{"compound": "BaBiEu2Na3Sb2", "space_group": "Amm2", "method": "r²SCAN+rVV10 shifted to the HSE06 gap", "refractive index at long wavelengths": 2.92, "electronic permittivity": 8.50, "refractive index at 589 nm": 3.02, "birefringence at long wavelengths": 0.067, "birefringence at 589 nm": 0.225, "onset of direct absorption at 1 per μm [eV]": 1.23}